Simulation summary

crystal	symmetry	case	method	remark	result
dissociation of adsorbed MoO2Br2 into adsorbed MoOBr2 and O on Mo(111)	-	-	rev-vdW-DF2	this method missed its lab check; it probably has a faster way to split	activation barrier from the adsorbed reactant 0.76 eV; energy of the transition state relative to the gas-phase reactant -5.70 eV
MoO2Cl2 on the bare (0001) facet of hexagonal La2O3	-	adsorbed as the whole molecule, 0.83 per square nanometre	rev-vdW-DF2//r2SCAN+rVV10	not checked against measurements	adsorption energy (negative if bound) -2.22 eV
isolated neutral P–Bi diatomic system	-	lowest state found, referenced to the free atoms	scalar-relativistic ωB97M-V	not checked against measurements; lacks spin-orbit coupling, which matters here	interaction energy (1.6 Å apart) 10.24 eV; interaction energy (1.8 Å apart) 1.537 eV; interaction energy (2 Å apart) -2.040 eV; interaction energy (2.2 Å apart) -3.018 eV
an isolated pair of neutral Pd and Ir atoms	-	lowest electronic state found	scalar-relativistic r2SCAN	-	highest occupied orbital energy (1.5 Å apart) -4.59 eV; highest occupied orbital energy (1.6 Å apart) -4.56 eV; highest occupied orbital energy (1.8 Å apart) -4.55 eV; highest occupied orbital energy (2 Å apart) -4.22 eV; highest occupied orbital energy (2.2 Å apart) -4.51 eV
a-InGaZnO (In:Ga:Zn = 1:2:1)	-	O atom (bonded to 2 In and 1 Ga; 3.82 Å from the defect) at interstitial H (charge -1; as a hydroxyl; nearest metals In at 2.6 Å, Ga at 2.6 Å, In at 2.6 Å, Ga at 2.9 Å and Ga at 3.3 Å)	HSE06 on r2SCAN geometries	such values missed their lab check; a learned potential made the glass; metals trap two of the electrons, and in HSE06 such forms are almost never as stable as charge +1; includes a lasting rearrangement of the glass	quadrupole coupling C_Q of ¹⁷O 5.16 MHz
clean Si(001)-(2×1)	-	reaction AsH3(g) → AsH2* + H* (dissociative adsorption; AsH2 goes to the Si atom and H to the Sb atom) at the two atoms of one dimer (bare Si and bare Sb), lateral cell area of 2.36 nm²	rev-vdW-DF2//r2SCAN+rVV10	r2SCAN+rVV10 missed its lab check on barriers; a barrierless path may exist; a lower path may exist; the adsorbed state is at another site	activation barrier (from the adsorbed state) 1.09 eV
β-Si3N4(0001) with mixed NH2 (6.0 per nm²) and NH (6.0 per nm²) termination	-	reaction N-H* + SiH4 → N-SiH3* + H2 (first ligand exchange), lateral cell area of 1.50 nm²	transition-state theory on HSE06-D3(BJ)//r2SCAN+rVV10	r2SCAN+rVV10 missed its lab check on barriers	log10 of the rate constant of crossing the barrier in s⁻¹ (from the adsorbed state, 300 °C) 0.0; log10 of the rate constant of crossing the barrier in s⁻¹ (from the adsorbed state, 400 °C) 1.7
second transition state in the aqueous cleavage of the Si-N bond of Si(NH2)(OH)2-NH2 (a cluster model of silicon nitride) by HF with H3O⁺	-	3 further explicit waters, etchant at 1 mol/L, its parts already together, associative path; at this point: 2 H transfers	B3LYP-D4/C-PCM	-	Si-N distance (bond to the leaving group) 1.854 Å; magnitude of the imaginary frequency 452 cm-1
intermediate in the gas-phase ligand-exchange reaction NbI5 + Al(CH3)3 → Nb(CH3)I4 + Al(CH3)2I	-	singlet, both breaking and forming bonds present	ωB97X-D3(BJ)	-	Nb-I distance (bond that the reaction breaks) 2.87 Å; Nb-I Mayer bond order (bond that the reaction breaks) 0.76; Al-C distance (bond that the reaction breaks) 2.13 Å; Al-C Mayer bond order (bond that the reaction breaks) 0.49; Nb-C distance (bond that the reaction forms) 2.38 Å; Nb-C Mayer bond order (bond that the reaction forms) 0.73
an O vacancy near the interface of HfO2/SiO2 on Si(001)	-	4.5 Å into the amorphous HfO2 from interface 2, the first interface of SiO2 with HfO2, at a site bonded to 3 Hf	r2SCAN	one site in one model; one charge is only metastable; the glass itself may hold the carrier; not converged with the cell's size; a lower structure may be missing; the same calculation in HSE06 missed its lab check	transition level above valence band of Si (+2/0) 1.07 eV
Al2SiO5 in the amorphous state	-	reaction Al-O + HF → Al-F + H-O of one molecule with one Al-O bond, lowest obtained in a survey of bonds of the same type	rev-vdW-DF2 on r2SCAN+rVV10 geometries	the same calculation in r2SCAN+rVV10 missed its lab check on reaction energies; a learned potential made the glass; the search is unsure in glasses with a metal; the attacked bond doesn't fully break	reaction energy (from the free gas and the empty glass, negative if favourable) -1.87 eV
surface reaction BH2OC(CF3)(CHC(CF3)(O))(ads) → hfac(ads) + BH2(ads) on Ir(211)	-	hfac: hexafluoroacetylacetonate	harmonic transition-state theory on optB88-vdW//rev-vdW-DF2	the same calculation in rev-vdW-DF2 missed its lab check on barriers; a bond is so stretched that an adsorbate may be little more than its pieces; a lower path, on which other bonds change too, may exist; the barrier may be far too high, as the path may not begin at the reactant's lowest pose; further bonds break past the saddle	log10 of the forward rate constant in s⁻¹ (200 °C) 3.9; log10 of the forward rate constant in s⁻¹ (300 °C) 5.4; log10 of the forward rate constant in s⁻¹ (400 °C) 6.5
first-order saddle point along the gas-phase silylation pathway from Pt(CH2CHCH2)2 + Si2H6 to Pt(CH2CHCH2)(SiH3) + SiH3CH2CHCH2	-	step 2 of 2 on the singlet surface	ωB97X-D3(BJ)	-	Pt-C distance (bond that the reaction breaks) 2.20 Å; Pt-C Mayer bond order (bond that the reaction breaks) 1.05; Si-Si distance (bond that the reaction breaks) 3.30 Å; Si-Si Mayer bond order (bond that the reaction breaks) 0.09; Pt-Si distance (bond that the reaction forms) 2.34 Å; Pt-Si Mayer bond order (bond that the reaction forms) 0.87
InMe3 adsorbed on Ge(100)-(2×1), with one H on each dimer atom	-	adsorbed as the whole molecule, 0.78 per square nanometre	r2SCAN+rVV10	at best metastable, as a reacted form is lower in r2SCAN+rVV10	shortest bond from adsorbate In to surface H 2.21 Å
non-crystalline SiC hydrogenated to 42 at.% H (cell formula Si40C44H60)	-	reaction Si-CH3 + HF → Si-F + CH4 of one molecule with one Si-CH3 bond, at one 1.89 Å bond picked for a low product, with the attacked Si bonded to 4 C, and the leaving C to 3 H and 1 Si at angles of 104°, 109° and 122° to the bond	r2SCAN on r2SCAN+rVV10 geometries	the same calculation in r2SCAN+rVV10 missed its lab check on reaction energies; the glass is a bond-switching model	reaction energy (from the free gas and the empty glass, with the by-product removed to the gas, negative if favourable) -2.02 eV
NH3* + O* -> NH2* + OH* on Cu (111)	-	-	rev-vdW-DF2	not checked against measurements	reaction energy (each species adsorbed separately) -0.02 eV
amorphous Ga-Zn-O with Ga:Zn = 1:2	-	Zn atom (bonded to 4 O; 3.92 Å from the defect) at an O vacancy holding one H (charge +1; as H on metal; the missing O was bonded to 2 Ga and 1 Zn; nearest metals Ga at 1.8 Å, Zn at 1.9 Å, Zn at 2.5 Å, Ga at 3.2 Å and Zn at 3.6 Å)	HSE06 on r2SCAN geometries	such values missed their lab check; a learned potential made the glass; includes a lasting rearrangement of the glass	quadrupole coupling C_Q of ⁶⁷Zn 27.7 MHz
cubic gallium(III) arsenide	F-43m	Cu interstitial at the As-core 90° Shockley partial dislocation, Burgers vector 1/6⟨112⟩, line along ⟨110⟩, glide plane (111), core structure: glide set, with the double-period reconstruction, one defect per 16.0 Å of line	r2SCAN	this method missed its lab check in Si; includes the potential of a charged line, which depends on the cell	binding energy to the dislocation (positive if they attract, Fermi level at mid-gap, charge -1 at the core and +1 in the bulk) 1.13 eV; binding energy to the dislocation (positive if they attract, charge +1) 0.21 eV
isolated system of two neutral osmium atoms	-	pair potential normalized to the Coulomb repulsion of the bare nuclei, lowest electronic state obtained	scalar-relativistic r2SCAN	not checked against measurements	screening function (1 Å apart) 0.00350
gaseous TaCl5(C2H4)⁺	-	doublet, rearranged, cation of: pentachloro(ethylene)tantalum	ωB97X-D3(BJ)	-	Hirshfeld charge on the Ta atom 0.65 e; least positive Hirshfeld charge on one Cl atom -0.01 e; most positive Hirshfeld charge on one Cl atom 0.06 e; Hirshfeld spin population on the Ta atom 0.01; lowest Hirshfeld spin population on one Cl atom 0.00; highest Hirshfeld spin population on one Cl atom 0.17
CF2Br⁺ → CF2⁺ + Br (gas phase)	-	-	ωB97M-V//ωB97X-D3(BJ)	not checked against measurements	dissociation energy at 0 K 4.40 eV
beta-gallia	-	hafnium incorporated on the gallium sublattice, 1×10²⁰ defects per cm³ on octahedral gallium sites, each of charge +1, ignoring scattering by free electrons and holes	HSE06 (partly with r2SCAN force constants) + T-matrix and Boltzmann transport	the same calculation in r2SCAN missed its lab check on dopants that give free carriers; the defect's scattering is probably a little low	mean phonon-defect scattering rate from the force-constant change alone (1.5 THz) 0.43 ns⁻¹; mean phonon-defect scattering rate from the force-constant change alone (2 THz) 2.4 ns⁻¹; mean phonon-defect scattering rate from the force-constant change alone (3 THz) 22 ns⁻¹; mean phonon-defect scattering rate from the force-constant change alone (4 THz) 55 ns⁻¹; mean phonon-defect scattering rate from the force-constant change alone (6 THz) 31 ns⁻¹
a-SiO2 surface, OH coverage 4.1 nm⁻²	-	etch step (*O)SiF3 + HF(g) → *OH + SiF4(g) (HF breaking the last Si-O back bond, with a neighbouring group of the surface as the proton's relay; once the site has reacted with 1 HF), Si site with initial d(Si–F) = 1.56, 1.57, 1.57 Å and d(Si–O) = 1.59 Å, 1.45 nm² supercell	RPBE//r2SCAN+rVV10	r2SCAN+rVV10 missed its lab check on barriers; a higher saddle may lie on the way; a lower path may exist; one patch of a glass that a learned potential made; one site of one small amorphous model; the saddle covers only a later part of the step; the surface is metastable, as it has a lower form	activation barrier (from the adsorbed state) 2.77 eV; transition-state energy (relative to the separated reactants) 2.38 eV
RuHF4(ads) → RuF4(ads) + H(ads) on Al-terminated RuAl(100)	-	-	harmonic transition-state theory on RPBE//rev-vdW-DF2	-	log10 of the forward rate constant in s⁻¹ (200 °C) 5.9; log10 of the forward rate constant in s⁻¹ (300 °C) 7.2; log10 of the forward rate constant in s⁻¹ (400 °C) 8.0; log10 of the backward rate constant in s⁻¹ (300 °C, per site at unit coverages) 4.5
bimolecular gas-phase insertion step SiCl2 + GeH4 → GeH3SiHCl2	-	-	transition-state theory with Eckart tunneling on CCSD(T)//ωB97X-D3(BJ)	the same calculation in ωB97M-V missed its lab check on rates; may be far slower at low pressure; its basis overbinds saddles with such heavy atoms, so the barrier is probably too low	log10 of the rate constant in cm³ molecule⁻¹ s⁻¹ (100 °C, high-pressure limit) -25.6; log10 of the rate constant in cm³ molecule⁻¹ s⁻¹ (200 °C, high-pressure limit) -22.9; log10 of the rate constant in cm³ molecule⁻¹ s⁻¹ (300 °C, high-pressure limit) -21.1; log10 of the rate constant in cm³ molecule⁻¹ s⁻¹ (400 °C, high-pressure limit) -19.8
bare Ru(0001)	-	reaction Hf(NMe2)4 → Hf(NMe2)3* + NMe2* (Hf(NMe2)4 = tetrakis(dimethylamido)hafnium) at a full inhibitor layer of ethanol (bound by EtOH → C2H5O* + ½ H2; 5.7 per nm²), less one molecule per cell,, 1.57 nm² cell, gas at 10 Pa	transition-state theory on r2SCAN+rVV10	not checked against measurements; a product has no bond to the surface, and might desorb; an unconfirmed saddle; the inhibitors move aside, over an unknown barrier; the product can fall back, so it assumes a further step that takes 1 s; with estimated vibrations	log10 of the net rate per site in s⁻¹, ignoring competing reactions (150 °C) -11.9; log10 of the net rate per site in s⁻¹, ignoring competing reactions (250 °C) -11.4; log10 of the net rate per site in s⁻¹, ignoring competing reactions (350 °C) -12.7
tin in place of indium plus added hydrogen close to where amorphous Al2O3 meets the (001) surface of bixbyite-phase In2O3	-	distance to interface 1: 0.9 Å, bixbyite In2O3 side	HISS	one site in one model; one charge is only metastable; the same calculation in HSE06 missed its lab check	transition level above valence band of bixbyite In2O3 (+2/0) 4.01 eV
In	I4/mmm	averaged over orientations, single crystal with fully diffuse surfaces	r2SCAN + a Boltzmann size-effect model	-	thin-film resistivity at 295 K (5 nm thick) 17.2 μΩ cm; thin-film resistivity at 295 K (10 nm thick) 13.6 μΩ cm; thin-film resistivity at 295 K (20 nm thick) 11.7 μΩ cm; thin-film resistivity at 295 K (50 nm thick) 10.7 μΩ cm
H-covered Si(001)-2×1	-	reaction GeCl2(g) + H* → GeHCl2* (insertion in a surface bond) at a surface Si atom, 2.36 nm² cell	r2SCAN+rVV10	-	change in the cell's outward dipole (at the transition state, from the surface before the step) -0.35 e Å; Hirshfeld charge of the reacting Si atom (at the transition state) 0.07 e; Hirshfeld charge of the reacting H atom (at the transition state) -0.08 e; Hirshfeld charge of the reacting Ge atom (at the transition state) 0.21 e; change in the cell's outward dipole (with the products adsorbed, from the surface before the step) -0.35 e Å
hydroxylated (-111) surface of monoclinic ZrO2, with 4.5 bridging OH groups per nm²	-	reaction O-[C3H9Si]* + Zr(NMe2)4 → O-Zr(NMe2)3* + [C3H9Si]NMe2 (Zr(NMe2)4 = tetrakis(dimethylamido)zirconium) at a full inhibitor layer of (dimethylamino)trimethylsilane (bound by SiMe3(NMe2) + H* → SiC3H9* + C2H7N; 3.0 per nm²), lateral cell area 1.33 nm², under 10 Pa of gas	transition-state theory on optB88-vdW//r2SCAN+rVV10	not checked against measurements; a higher saddle may lie on the way; from a constrained structure, not a true saddle; with estimated vibrations	log10 of the net rate per site in s⁻¹, ignoring competing reactions (150 °C) -42.3; log10 of the net rate per site in s⁻¹, ignoring competing reactions (250 °C) -35.8; log10 of the net rate per site in s⁻¹, ignoring competing reactions (350 °C) -31.4
bare Ru(0001) versus amorphous SiO2 with 4.1 OH per nm²	-	initial uptake of (1-ethyl-1,4-cyclohexadiene)(ethylbenzene)ruthenium after the inhibitor aniline (100 Pa; a layer with a one-molecule gap in each cell wherever it stays), precursor at 10 Pa	transition-state theory on rev-vdW-DF2//r2SCAN+rVV10 (no better than guessing on published processes)	this method missed its lab check on sticking probabilities; first steps on ideal surfaces, not a film's selectivity; one patch of a glass that a learned potential made; the limits are for a further step that takes 1 s or no time; the reference surface relaxed to a lower form; the slab has a lower form; this approach missed its lab check on selectivity; uptake on Ru(0001) may be too high; uptake on SiO2 is rough	lower limit of log10 of the uptake rate on Ru(0001) over that on SiO2 (150 °C) 0.5; lower limit of log10 of the uptake rate on Ru(0001) over that on SiO2 (250 °C) 1.4; lower limit of log10 of the uptake rate on Ru(0001) over that on SiO2 (350 °C) 2.1; upper limit of log10 of the uptake rate on Ru(0001) over that on SiO2 (150 °C) 6.6; upper limit of log10 of the uptake rate on Ru(0001) over that on SiO2 (250 °C) 9.2; upper limit of log10 of the uptake rate on Ru(0001) over that on SiO2 (350 °C) 9.3
Pca2₁ ZrO2 with Lu on 12.5% and Nb on 12.5% of the cation sites	-	σ = 0, Zr24Lu4Nb4O64 SQS (one configuration), monodomain, direction 1 = longest axis, direction 3 = +P defined from the fluorite structure	PBEsol	not checked against measurements	piezoelectric constant d33 -2.5 pm/V; piezoelectric constant d31 -4.1 pm/V; piezoelectric constant d32 -2.9 pm/V; piezoelectric constant d15 -4.1 pm/V; piezoelectric constant d24 10.9 pm/V; piezoelectric constant d33,f of a clamped film (along c) -4.71 pm/V